Calculated properties

With r2SCAN with HSE06 band edges, we obtain for the point defect P_i in wurtzite indium nitride in P63mc (using elemental reference phases for the atomic chemical potentials) (remark: an unsure finite-size correction; a lower state may be missing; the guest may have taken a host atom's site; not checked against measurements) a defect formation energy with EF halfway between the VBM and CBM of -0.24 eV and a q minimizing the formation energy E_f(q) at EF = Eg/2 above the VBM of 5 e. With r2SCAN+rVV10 with HSE06 band edges, we obtain for the point defect Cu_i in zinc-blende indium arsenide (using elemental reference phases for the atomic chemical potentials) (remark: a lower state may be missing; not checked against measurements) a defect formation energy with EF halfway between the VBM and CBM of 0.84 eV and a q minimizing the formation energy E_f(q) at EF = Eg/2 above the VBM of 1 e.